DFT results

Formula; Symmetry; System; Theory; Surface energy σ [J/m2]
Hf2InN; R3m; (11-20) surface, 6.4 Å film; DFT (PBEsol); 1.91